Computed values

DFT (r2SCAN) run on tetragonal CsHgF2 (#123) finished: net moment = 0.00 μB/atom
r2SCAN+rVV10 run on AgAsS (Pnma) finished: net moment = 0.00 μB/atom